compound; space group; method; result
NaBaScSi2O7; P21/m; DFT (r2SCAN); "nearest neighbours (Si–O) 1.61 Å; nearest neighbours (Sc–O) 2.03 Å; nearest neighbours (Na–O) 2.42 Å; nearest neighbours (Ba–O) 2.83 Å"
SrGaAsO; P63mc, No. 186; DFT (r2SCAN); "nearest neighbours (Ga–O) 1.86 Å; nearest neighbours (Sr–O) 2.44 Å; nearest neighbours (Ga–As) 2.48 Å"